Computed values

* HfTi2N2 in Immm: r2SCAN bulk modulus 213 GPa